Relaxed structures from a DFT study of these cases:
- an O vacancy with added H near the interface of SiO2 on the polar faces of 4H-SiC (model 3)
- an O vacancy near the interface of SiO2 on the polar faces of 4H-SiC (model 3)

They can include metastable forms and reference structures, such as a clean host or a free molecule. Learned potentials proposed many of the starting structures, and made any amorphous part.

A periodic cell (C91H9O61Si119, charge +1), relaxed in r2SCAN:
280
Lattice="11.0972 0 0 -0.4268 11.089 0 -0.2774 0.1456 26.3739" pbc="T T T"
C 4.122 4.501 0.607
C 3.278 7.486 0.582
C 0.045 0.053 0.742
C 8.037 0.791 0.662
C 5.033 1.527 0.697
C 10.136 3.012 0.722
C 7.134 3.767 0.662
C 1.159 5.221 0.743
C 5.511 9.649 0.669
C 1.965 2.184 0.75
C 9.302 5.966 0.78
C 6.318 6.711 0.755
C 0.339 8.172 0.788
C 8.516 8.984 0.815
C 2.42 10.41 0.838
Si 3.722 2.754 1.232
Si 9.778 1.262 1.265
Si 6.743 2.029 1.3
Si 0.732 3.497 1.33
Si 8.851 4.241 1.306
Si 5.853 4.983 1.298
Si 2.869 5.742 1.264
Si 8.036 7.203 1.335
Si 5.018 7.942 1.291
Si 4.194 10.886 1.277
Si -0.1 6.455 1.36
Si 2.035 8.657 1.368
Si 10.236 9.446 1.4
Si 7.179 10.186 1.358
Si 1.631 0.544 1.615
C 9.74 1.272 3.197
C 6.738 2.019 3.195
C 3.734 2.757 3.166
C 0.758 3.494 3.228
C 8.864 4.232 3.208
C 5.869 4.976 3.193
C 2.894 5.727 3.179
C -0.088 6.455 3.248
C 8.027 7.212 3.226
C 5.02 7.938 3.194
C 7.176 10.16 3.236
C 4.18 10.885 3.197
C 2.05 8.662 3.26
C 10.188 9.422 3.282
C 1.625 0.539 3.408
Si 6.313 0.294 3.842
Si 8.451 2.505 3.83
Si 5.449 3.251 3.816
Si 2.47 3.996 3.824
Si 7.588 5.47 3.831
Si 4.595 6.211 3.827
Si 6.735 8.428 3.841
Si 3.356 1.043 3.881
Si 0.322 1.788 3.901
Si 10.575 4.731 3.853
Si 1.621 6.939 3.867
Si 9.738 7.691 3.873
Si 3.755 9.164 3.855
Si 0.779 9.881 3.94
Si 8.891 10.648 3.866
C 6.318 0.287 5.743
C 8.454 2.503 5.738
C 5.46 3.246 5.725
C 2.479 3.99 5.737
C 7.596 5.466 5.735
C 4.604 6.208 5.731
C 6.74 8.421 5.743
C 3.346 1.036 5.775
C 0.337 1.778 5.789
C 10.589 4.729 5.756
C 1.628 6.942 5.766
C 9.737 7.686 5.771
C 3.758 9.165 5.757
C 0.778 9.893 5.819
C 8.886 10.64 5.766
Si 5.884 4.974 6.348
Si 1.629 0.544 6.402
Si 9.73 1.276 6.382
Si 6.743 2.012 6.352
Si 3.76 2.764 6.369
Si 0.775 3.504 6.383
Si 8.881 4.233 6.356
Si 2.905 5.711 6.373
Si -0.077 6.454 6.386
Si 8.025 7.191 6.364
Si 5.034 7.928 6.368
Si 2.06 8.66 6.405
Si 10.161 9.406 6.408
Si 7.174 10.142 6.37
Si 4.191 10.885 6.382
C 6.747 2.005 8.247
C 8.894 4.233 8.249
C 5.886 4.972 8.243
C 1.628 0.542 8.308
C 9.74 1.269 8.27
C 3.758 2.758 8.262
C 0.784 3.498 8.285
C 2.905 5.709 8.274
C -0.067 6.459 8.286
C 8.035 7.189 8.255
C 5.035 7.922 8.263
C 2.059 8.662 8.301
C 10.166 9.408 8.307
C 7.18 10.133 8.269
C 4.187 10.88 8.273
Si 7.178 3.74 8.843
Si 8.037 0.771 8.876
Si 5.03 1.523 8.881
Si 2.066 2.27 8.921
Si 10.171 2.991 8.881
Si 4.178 4.475 8.892
Si 1.203 5.222 8.916
Si 9.32 5.966 8.883
Si 6.33 6.699 8.871
Si 3.334 7.425 8.917
Si 0.353 8.182 8.939
Si 8.463 8.901 8.918
Si 5.47 9.645 8.889
Si 2.484 10.388 8.915
Si -0.512 11.133 8.928
C 7.185 3.74 10.713
C 8.042 0.759 10.774
C 5.027 1.52 10.776
C 10.178 2.978 10.781
C 4.172 4.472 10.794
C 1.201 5.219 10.835
C 9.34 5.966 10.773
C 6.34 6.699 10.755
C 3.33 7.416 10.827
C 8.475 8.887 10.834
C 5.473 9.638 10.782
C 2.487 10.387 10.821
C 2.073 2.271 10.85
C 0.362 8.194 10.862
C -0.512 11.137 10.857
Si 6.753 2.013 11.309
Si 8.898 4.235 11.322
Si 5.898 4.973 11.322
Si 1.641 0.535 11.424
Si 9.713 1.282 11.439
Si 0.768 3.495 11.424
Si 8.044 7.142 11.44
Si 5.05 7.906 11.398
Si 7.185 10.12 11.403
Si 4.205 10.875 11.403
Si 3.795 2.764 11.483
Si 2.904 5.692 11.475
Si -0.066 6.465 11.46
Si 2.082 8.668 11.48
Si 10.163 9.41 11.503
C 6.759 1.989 13.125
C 8.927 4.24 13.145
C 5.879 4.979 13.144
C 1.651 0.545 13.345
C 5.057 7.876 13.277
C 7.178 10.103 13.282
C 4.227 10.868 13.291
C 0.743 3.498 13.385
C 2.896 5.676 13.425
C -0.037 6.475 13.371
C 8.05 7.097 13.373
C 2.117 8.688 13.407
C 9.678 1.3 13.507
C 3.823 2.767 13.485
C 10.164 9.433 13.454
Si 0.334 1.755 13.74
Si 6.36 0.321 13.794
Si 3.416 1.003 13.946
Si 8.304 2.667 13.918
Si 5.682 3.296 13.918
Si 10.515 4.774 13.9
Si 7.559 5.264 13.897
Si 4.656 6.138 13.879
Si 6.768 8.342 13.859
Si 1.669 6.974 14.036
Si 9.737 7.662 14.016
Si 3.882 9.146 13.984
Si 0.813 9.902 14.007
Si 8.807 10.621 14.048
Si 2.454 3.945 14.065
C 7.187 3.742 15.141
O 6.473 0.538 15.408
O 10.155 4.938 15.498
O 4.826 5.942 15.495
H 9.738 7.664 15.497
O 6.733 8.25 15.484
O 3.42 0.75 15.566
O 4.242 9.121 15.623
O 0.983 10.047 15.647
O 2.134 3.811 15.697
O 1.736 7.164 15.675
O 8.485 10.655 15.68
H 7.181 3.753 16.227
O 1.093 1.424 16.335
Si 2.166 0.171 16.416
Si 5.579 8.735 16.514
Si 7.127 11.098 16.49
Si 1.406 2.942 16.898
Si 10.467 4.909 17.079
Si 4.697 6.058 17.097
Si 1.821 6.78 17.248
O -0.098 3.399 17.329
O 6.315 9.944 17.307
O 7.913 1.221 17.473
O 0.617 5.791 17.537
O 3.167 5.962 17.55
O 5.256 7.522 17.526
O 5.457 4.836 17.8
O 2.261 10.897 17.873
H 2.315 2.911 18.041
O 9.28 5.527 17.985
O 1.712 7.923 18.389
Si 7.593 1.702 18.967
O 7.024 3.214 19.017
Si 5.687 4.105 19.224
Si 9.538 6.277 19.432
O 10.425 7.651 19.416
Si 2.413 10.625 19.466
O 4.438 3.16 19.644
O 6.5 0.728 19.672
Si 0.819 8.224 19.735
O 8.985 1.631 19.788
O 3.738 9.71 19.774
O 1.06 9.83 19.926
O 8.078 6.694 19.958
O 2.953 0.99 20.179
O 10.321 5.155 20.319
O 5.91 5.236 20.352
O 5.757 7.891 20.436
Si 3.811 2.216 20.819
Si 6.68 6.601 20.762
Si 4.668 8.995 20.924
O 1.259 7.571 21.161
Si 6.249 0.625 21.284
Si 9.042 1.682 21.4
O 5.014 1.578 21.693
O 5.497 10.18 21.668
O 2.906 3.106 21.8
Si 10.303 4.512 21.806
O 9.41 3.172 21.858
O 3.68 8.24 21.943
O 10.122 0.648 21.993
O 7.59 1.211 21.977
O 2.802 5.744 22.096
O 7.042 6.484 22.34
Si 2.41 7.308 22.279
O 0.663 4.231 22.419
Si 2.262 4.318 22.643
O 9.552 5.582 22.725
O 8.752 9.634 23.254
Si 8.179 6.036 23.397
Si 9.511 11.055 23.441
O 2.01 7.614 23.855
O -0.116 11.028 24.107
O 2.646 4.246 24.23
O 8.645 7.278 24.301
O 7.669 4.951 24.45
Si 8.062 8.75 24.422
O 9.034 0.829 24.457
O 6.456 8.639 24.52
O 5.226 4.076 24.613
O 7.167 2.445 24.65
O 3.965 9.114 24.671
O 5.954 11.121 24.659
O 4.086 6.409 24.752
Si 3.172 7.736 25.041
Si 3.895 4.829 25.113
Si 7.597 1.001 25.18
Si 6.726 3.878 25.179
Si 5.384 9.687 25.185
Si 0.833 0.392 25.559
O 1.376 1.965 25.703
O 8.559 9.435 25.791
O 1.754 10.544 25.786
H 4.76 1.655 25.971
H 9.896 3.178 25.997
H 0.832 5.359 26.018
H 6.061 6.854 26.033
H 9.059 6.13 26.064
H 0.062 8.329 26.064

A periodic cell (C91H9O61Si119, charge +1), relaxed in r2SCAN:
280
Lattice="11.0972 0 0 -0.4268 11.089 0 -0.2774 0.1456 26.3739" pbc="T T T"
C 4.123 4.498 0.594
C 3.271 7.487 0.582
C 0.037 0.055 0.739
C 8.03 0.789 0.662
C 5.029 1.528 0.69
C 1.958 2.186 0.743
C 10.129 3.014 0.72
C 7.136 3.767 0.665
C 1.153 5.223 0.735
C 5.506 9.647 0.667
C 9.297 5.97 0.784
C 6.311 6.711 0.75
C 0.332 8.175 0.783
C 8.508 8.985 0.813
C 2.414 10.412 0.833
Si 3.716 2.754 1.223
Si 9.771 1.265 1.262
Si 6.738 2.03 1.297
Si 0.725 3.5 1.325
Si 8.849 4.245 1.31
Si 5.85 4.983 1.292
Si 2.865 5.741 1.254
Si 8.028 7.206 1.333
Si 5.011 7.943 1.29
Si 4.188 10.887 1.271
Si -0.105 6.459 1.357
Si 2.028 8.66 1.365
Si 10.228 9.449 1.396
Si 7.172 10.186 1.359
Si 1.624 0.546 1.611
C 9.73 1.278 3.193
C 6.728 2.024 3.191
C 3.724 2.763 3.158
C 0.748 3.5 3.222
C 8.855 4.239 3.208
C 5.86 4.982 3.186
C 2.885 5.732 3.17
C -0.097 6.461 3.244
C 8.017 7.218 3.223
C 5.01 7.943 3.191
C 7.165 10.165 3.234
C 4.17 10.89 3.191
C 2.04 8.668 3.255
C 10.177 9.428 3.277
C 1.615 0.545 3.403
Si 6.302 0.301 3.838
Si 8.44 2.511 3.826
Si 5.438 3.258 3.809
Si 2.46 4.003 3.817
Si 10.566 4.738 3.85
Si 7.577 5.477 3.826
Si 4.585 6.217 3.82
Si 6.724 8.434 3.838
Si 3.345 1.05 3.875
Si 0.312 1.795 3.896
Si 1.612 6.946 3.861
Si 9.727 7.698 3.869
Si 3.744 9.171 3.851
Si 0.768 9.888 3.935
Si 8.88 10.655 3.862
C 6.303 0.297 5.738
C 8.439 2.514 5.732
C 5.446 3.258 5.716
C 2.465 4.002 5.728
C 10.575 4.741 5.75
C 7.581 5.477 5.729
C 4.59 6.219 5.724
C 6.724 8.431 5.738
C 3.332 1.047 5.768
C 0.323 1.789 5.782
C 1.615 6.953 5.759
C 9.722 7.697 5.765
C 3.743 9.176 5.752
C 0.764 9.903 5.814
C 8.871 10.65 5.761
Si 6.727 2.024 6.344
Si 8.866 4.245 6.348
Si 5.869 4.986 6.34
Si 1.614 0.555 6.396
Si 9.715 1.287 6.376
Si 3.745 2.776 6.361
Si 0.761 3.516 6.376
Si 2.891 5.723 6.366
Si -0.092 6.467 6.379
Si 8.01 7.203 6.359
Si 5.018 7.939 6.363
Si 2.045 8.672 6.401
Si 10.146 9.418 6.403
Si 7.159 10.152 6.364
Si 4.175 10.896 6.377
C 6.727 2.02 8.236
C 8.875 4.25 8.238
C 5.867 4.988 8.234
C 8.017 7.206 8.249
C 1.61 0.556 8.3
C 9.721 1.283 8.261
C 3.739 2.774 8.251
C 0.766 3.516 8.274
C 2.888 5.726 8.265
C -0.086 6.478 8.277
C 5.015 7.937 8.26
C 2.041 8.678 8.298
C 10.148 9.423 8.302
C 7.161 10.145 8.261
C 4.167 10.894 8.267
Si 7.159 3.755 8.831
Si 10.993 0.061 8.924
Si 8.015 0.786 8.864
Si 5.01 1.538 8.87
Si 2.046 2.285 8.91
Si 10.15 3.006 8.868
Si 4.158 4.492 8.882
Si 1.186 5.243 8.904
Si 9.302 5.983 8.873
Si 6.312 6.715 8.864
Si 3.312 7.441 8.916
Si 0.334 8.2 8.936
Si 8.446 8.918 8.914
Si 5.45 9.66 8.883
Si 2.463 10.404 8.914
C 7.163 3.758 10.7
C 6.32 6.719 10.748
C 8.013 0.776 10.752
C 5.002 1.537 10.763
C 2.05 2.292 10.833
C 10.152 2.998 10.76
C 4.149 4.492 10.784
C 1.181 5.247 10.815
C 9.319 5.988 10.764
C 3.304 7.436 10.834
C 8.457 8.909 10.834
C 5.448 9.655 10.776
C 2.461 10.408 10.822
C -0.109 0.071 10.851
C 0.34 8.217 10.862
Si 6.727 2.029 11.291
Si 8.877 4.254 11.304
Si 5.878 4.991 11.306
Si 1.614 0.562 11.428
Si 9.677 1.302 11.427
Si 0.744 3.524 11.394
Si -0.086 6.488 11.449
Si 8.024 7.164 11.433
Si 5.029 7.924 11.393
Si 7.16 10.141 11.393
Si 4.179 10.895 11.397
Si 3.77 2.782 11.462
Si 2.879 5.708 11.47
Si 2.054 8.694 11.491
Si 10.148 9.438 11.507
C 6.726 2.007 13.106
C 8.903 4.264 13.129
C 5.859 4.996 13.126
C 1.62 0.589 13.343
C 0.714 3.536 13.306
C 5.033 7.892 13.271
C 7.149 10.123 13.273
C 4.198 10.89 13.289
C 9.631 1.32 13.424
C 2.871 5.686 13.446
C -0.062 6.502 13.365
C 8.028 7.121 13.367
C 2.086 8.718 13.438
C 3.801 2.785 13.46
C 10.153 9.466 13.474
Si 6.333 0.343 13.786
Si 0.278 1.807 13.752
Si 3.382 1.029 13.933
Si 8.278 2.681 13.881
Si 5.658 3.315 13.899
Si 10.501 4.793 13.863
Si 7.537 5.284 13.883
Si 4.644 6.152 13.872
Si 6.744 8.363 13.854
Si 2.412 3.931 14.018
Si 1.639 6.993 14.044
Si 9.715 7.689 14.014
Si 3.861 9.165 13.975
Si 8.781 10.656 14.021
Si 0.8 9.969 14.051
C 7.169 3.754 15.122
O 6.456 0.565 15.402
H 0.171 1.902 15.365
O 10.203 4.883 15.488
O 4.874 5.951 15.481
H 9.713 7.66 15.497
O 6.707 8.273 15.48
O 3.399 0.841 15.561
O 4.219 9.148 15.613
O 2.033 3.604 15.665
O 1.692 7.143 15.692
O 0.982 10.207 15.698
O 8.474 10.696 15.657
H 7.166 3.756 16.208
Si 1.004 2.658 16.484
Si 5.551 8.756 16.509
Si 7.113 11.114 16.476
Si 2.374 0.108 16.573
Si 10.473 4.868 17.076
Si 4.733 6.053 17.081
O 1.518 1.353 17.223
Si 1.843 6.688 17.242
O -0.18 3.308 17.34
O 6.298 9.963 17.295
O 7.925 1.215 17.476
O 0.668 5.662 17.544
O 3.196 5.864 17.477
O 5.219 7.541 17.52
O 5.528 4.865 17.805
O 2.684 10.54 17.82
O 9.316 5.508 17.994
O 1.769 7.802 18.404
Si 7.609 1.673 18.978
O 7.039 3.183 19.02
Si 5.715 4.092 19.215
O 10.483 7.614 19.427
Si 2.562 10.516 19.442
Si 9.597 6.24 19.452
O 4.455 3.147 19.599
O 6.537 0.675 19.685
Si 0.885 8.186 19.725
O 9.003 1.625 19.797
O 1.142 9.797 19.829
O 3.826 9.61 19.906
O 8.141 6.633 19.997
O 3.034 0.933 20.05
O 10.389 5.117 20.327
O 5.942 5.198 20.368
O 5.86 7.853 20.506
Si 3.835 2.17 20.752
Si 6.745 6.534 20.801
Si 4.767 8.925 21.039
O 1.339 7.593 21.169
Si 6.276 0.59 21.299
Si 9.049 1.686 21.41
O 5.013 1.527 21.656
O 2.914 3.049 21.736
O 5.577 10.148 21.744
Si 10.348 4.485 21.821
O 9.406 3.179 21.87
O 10.123 0.645 22.002
O 7.594 1.228 21.986
O 3.79 8.134 22.04
O 2.799 5.694 22.089
Si 2.456 7.266 22.303
O 0.693 4.146 22.434
O 7.097 6.385 22.376
Si 2.297 4.249 22.621
O 9.644 5.592 22.739
O 8.74 9.627 23.254
Si 8.259 5.996 23.425
Si 9.501 11.047 23.446
O 2.004 7.593 23.859
O -0.125 11.015 24.11
O 2.715 4.178 24.199
O 8.66 7.271 24.314
Si 8.054 8.736 24.421
O 9.027 0.829 24.457
O 7.8 4.887 24.477
O 6.447 8.613 24.516
O 5.293 4.153 24.595
O 7.129 2.423 24.657
O 4.069 6.409 24.747
O 3.955 9.112 24.677
O 5.959 11.099 24.655
Si 3.162 7.734 25.047
Si 3.921 4.825 25.099
Si 7.59 0.988 25.183
Si 6.767 3.877 25.185
Si 5.381 9.672 25.184
Si 0.825 0.392 25.557
O 1.365 1.967 25.696
O 8.539 9.438 25.787
O 1.748 10.547 25.782
H 4.758 1.656 25.964
H 9.885 3.184 25.995
H 0.822 5.363 26.01
H 6.052 6.857 26.029
H 9.054 6.13 26.069
H 0.055 8.333 26.059

A periodic cell (C91H9O61Si119, charge +1), relaxed in r2SCAN:
280
Lattice="11.0972 0 0 -0.4268 11.089 0 -0.2774 0.1456 26.3739" pbc="T T T"
C 4.122 4.5 0.595
C 3.269 7.49 0.58
C 0.035 0.058 0.738
C 8.028 0.792 0.662
C 5.028 1.531 0.69
C 1.957 2.19 0.743
C 10.128 3.018 0.719
C 7.136 3.77 0.665
C 1.152 5.226 0.735
C 6.31 6.714 0.749
C 5.503 9.649 0.665
C 9.296 5.973 0.784
C 0.33 8.179 0.783
C 8.506 8.988 0.813
C 2.412 10.416 0.831
Si 3.714 2.757 1.226
Si 9.769 1.269 1.264
Si 6.736 2.033 1.3
Si 0.724 3.503 1.326
Si 8.849 4.248 1.312
Si 5.85 4.986 1.293
Si 2.864 5.744 1.255
Si 8.027 7.209 1.335
Si 5.009 7.946 1.291
Si 4.186 10.89 1.272
Si -0.106 6.462 1.358
Si 2.026 8.664 1.366
Si 10.227 9.452 1.397
Si 7.17 10.189 1.36
Si 1.623 0.55 1.611
C 9.729 1.282 3.192
C 6.728 2.028 3.191
C 3.723 2.767 3.158
C 0.747 3.505 3.222
C 8.855 4.243 3.208
C 5.86 4.986 3.186
C 2.885 5.736 3.17
C -0.097 6.466 3.244
C 8.016 7.223 3.223
C 5.01 7.947 3.19
C 7.164 10.17 3.233
C 4.169 10.895 3.191
C 2.04 8.673 3.254
C 10.176 9.433 3.276
C 1.615 0.55 3.402
Si 6.301 0.305 3.84
Si 8.44 2.515 3.828
Si 5.438 3.262 3.811
Si 2.46 4.007 3.819
Si 7.578 5.481 3.828
Si 4.585 6.221 3.821
Si 6.724 8.439 3.84
Si 3.345 1.054 3.877
Si 0.311 1.799 3.898
Si 10.566 4.742 3.851
Si 1.612 6.95 3.862
Si 9.727 7.703 3.87
Si 3.744 9.176 3.852
Si 0.768 9.893 3.937
Si 8.879 10.66 3.864
C 6.304 0.302 5.739
C 8.44 2.519 5.732
C 5.447 3.263 5.717
C 2.466 4.007 5.728
C 10.576 4.747 5.75
C 7.582 5.483 5.729
C 4.592 6.225 5.723
C 6.725 8.437 5.739
C 3.332 1.052 5.768
C 0.324 1.794 5.782
C 1.616 6.958 5.758
C 9.723 7.704 5.765
C 3.744 9.181 5.752
C 0.764 9.909 5.814
C 8.871 10.656 5.761
Si 6.729 2.029 6.347
Si 5.871 4.992 6.342
Si 1.614 0.56 6.4
Si 9.716 1.292 6.379
Si 3.746 2.781 6.363
Si 0.762 3.521 6.378
Si 8.868 4.25 6.351
Si 2.893 5.729 6.366
Si -0.091 6.473 6.38
Si 8.011 7.209 6.36
Si 5.019 7.945 6.364
Si 2.046 8.678 6.402
Si 10.146 9.424 6.406
Si 7.16 10.159 6.368
Si 4.175 10.902 6.379
C 6.73 2.026 8.238
C 8.877 4.256 8.238
C 5.87 4.994 8.234
C 8.018 7.213 8.248
C 1.611 0.562 8.302
C 9.723 1.29 8.262
C 3.742 2.779 8.252
C 0.768 3.521 8.274
C 2.891 5.733 8.262
C -0.085 6.485 8.274
C 5.018 7.945 8.259
C 2.043 8.685 8.297
C 10.15 9.432 8.303
C 7.163 10.154 8.264
C 4.169 10.9 8.268
Si 7.161 3.762 8.833
Si 10.994 0.07 8.932
Si 8.021 0.794 8.874
Si 5.013 1.544 8.872
Si 2.048 2.291 8.915
Si 10.152 3.011 8.874
Si 4.16 4.498 8.881
Si 1.188 5.249 8.902
Si 9.303 5.989 8.872
Si 6.314 6.722 8.864
Si 3.315 7.448 8.914
Si 0.336 8.208 8.934
Si 8.447 8.925 8.915
Si 5.452 9.668 8.886
Si 2.465 10.411 8.918
C 7.165 3.765 10.701
C 6.322 6.727 10.748
C 8.024 0.787 10.763
C 5.007 1.543 10.764
C 2.053 2.298 10.833
C 10.155 3.005 10.763
C 4.153 4.499 10.782
C 1.184 5.255 10.806
C 9.32 5.995 10.761
C 3.309 7.445 10.829
C 8.458 8.917 10.834
C 5.452 9.665 10.781
C 2.462 10.417 10.826
C -0.108 0.081 10.858
C 0.343 8.227 10.856
Si 6.734 2.035 11.295
Si 8.881 4.26 11.305
Si 5.881 4.997 11.306
Si 1.611 0.574 11.445
Si 0.746 3.529 11.401
Si -0.082 6.496 11.438
Si 8.027 7.171 11.431
Si 5.032 7.933 11.391
Si 7.166 10.153 11.396
Si 4.179 10.903 11.4
Si 9.692 1.316 11.463
Si 3.773 2.788 11.459
Si 2.881 5.716 11.462
Si 2.057 8.699 11.484
Si 10.149 9.448 11.503
C 6.731 2.015 13.111
C 8.906 4.272 13.129
C 5.863 5.004 13.126
C 1.622 0.592 13.345
C 0.723 3.553 13.283
C -0.06 6.516 13.348
C 5.037 7.901 13.273
C 7.154 10.133 13.278
C 4.199 10.898 13.302
C 2.879 5.7 13.432
C 8.031 7.129 13.367
C 2.089 8.715 13.436
C 9.647 1.335 13.462
C 3.806 2.793 13.454
C 10.152 9.473 13.468
Si 6.338 0.352 13.789
Si 10.517 4.803 13.838
Si 3.371 1.04 13.917
Si 0.297 1.835 13.934
Si 8.289 2.686 13.889
Si 5.662 3.323 13.899
Si 7.543 5.29 13.882
Si 4.646 6.159 13.867
Si 6.748 8.373 13.851
Si 2.415 3.949 14.001
Si 1.637 6.987 14.036
Si 9.719 7.696 14.006
Si 3.861 9.169 13.971
Si 0.801 9.969 14.015
Si 8.787 10.672 14.027
C 7.174 3.764 15.124
O 6.458 0.568 15.41
O 10.231 4.921 15.468
O 4.864 5.957 15.481
H 9.722 7.669 15.489
O 6.698 8.278 15.478
O 3.351 0.877 15.574
O 2.05 3.627 15.644
O 4.201 9.16 15.622
O 1.664 7.095 15.694
O 0.984 10.154 15.69
O 8.475 10.676 15.67
Si 0.833 2.605 16.086
H 7.171 3.768 16.21
Si 5.543 8.754 16.507
Si 1.972 11.11 16.524
Si 7.114 11.104 16.476
O 1.429 1.341 17.145
Si 10.49 4.797 17.051
Si 4.729 6.05 17.079
O -0.209 3.206 17.19
Si 1.823 6.628 17.238
O 6.285 9.962 17.299
O 7.937 1.198 17.487
O 3.2 5.859 17.495
O 5.215 7.54 17.52
O 0.685 5.567 17.575
O 5.522 4.86 17.81
O 2.636 10.564 17.846
O 9.332 5.42 17.989
H 1.118 1.375 18.064
O 1.728 7.772 18.382
Si 7.602 1.661 18.98
O 7.016 3.163 19.025
Si 5.692 4.073 19.212
Si 9.589 6.171 19.437
O 10.461 7.558 19.427
Si 2.54 10.484 19.473
O 4.434 3.115 19.59
O 6.537 0.651 19.682
Si 0.86 8.139 19.714
O 8.994 1.63 19.811
O 1.114 9.763 19.819
O 3.816 9.602 19.917
O 2.962 0.927 20.036
O 8.123 6.558 19.967
O 10.386 5.066 20.333
O 5.908 5.165 20.381
O 5.858 7.823 20.49
Si 3.808 2.15 20.747
Si 6.736 6.495 20.79
Si 4.77 8.891 21.037
O 1.333 7.575 21.161
Si 6.263 0.559 21.292
Si 9.022 1.685 21.428
O 4.97 1.462 21.634
O 2.9 3.03 21.737
O 5.585 10.113 21.735
Si 10.337 4.465 21.839
O 9.374 3.173 21.903
O 10.104 0.642 22.002
O 7.563 1.222 21.988
O 3.786 8.103 22.027
O 2.773 5.672 22.091
Si 2.445 7.246 22.303
O 7.101 6.368 22.363
O 0.68 4.109 22.451
Si 2.284 4.228 22.633
O 9.65 5.596 22.739
O 8.737 9.626 23.255
Si 8.258 5.991 23.422
Si 9.495 11.046 23.452
O 1.997 7.593 23.854
O -0.128 11.024 24.107
O 2.718 4.161 24.203
O 8.652 7.27 24.306
Si 8.048 8.735 24.421
O 9.018 0.832 24.454
O 7.805 4.878 24.471
O 6.441 8.613 24.512
O 5.295 4.163 24.592
O 7.117 2.421 24.655
O 4.056 6.406 24.739
O 3.952 9.11 24.669
O 5.954 11.097 24.651
Si 3.155 7.735 25.046
Si 3.92 4.823 25.102
Si 7.582 0.989 25.185
Si 6.766 3.878 25.186
Si 5.376 9.672 25.184
Si 0.823 0.396 25.558
O 1.363 1.97 25.695
O 8.535 9.437 25.784
O 1.745 10.55 25.779
H 4.757 1.66 25.965
H 9.884 3.188 25.994
H 0.82 5.367 26.01
H 6.051 6.859 26.028
H 9.054 6.133 26.069
H 0.052 8.337 26.059
